Calculated properties

With TASK, we obtain for a Ge dangling bond (backed by three Si) with added OH near the interface of SiO2 on relaxed Si0.75Ge0.25(001) (d$_{int}$ = 0.6 Å (in Si$_{0.75}$Ge$_{0.25}$, from interface #2)) (remark: one site in one model; a metastable level in HSE06; a lower structure may be missing; the passivant doesn't stay bonded at the defect; the defect moves or rebonds away from this site; its rebonding leaves an atom further out short of a bond; its depth differs with its charge; the same calculation in HSE06 missed its lab check) a transition level above valence band of Si0.75Ge0.25 (-1/-2) of 0.72 eV.